{"compound": "S at the Σ17 (410)[001] symmetric tilt grain boundary in fcc Cu", "system": "one solute atom per 0.79 nm²", "method": "PBEsol", "remark": "the same calculation in r2SCAN missed its lab check", "segregation energy from a substitutional site in bulk Cu (negative if bound) (most stable site) [eV]": -0.94}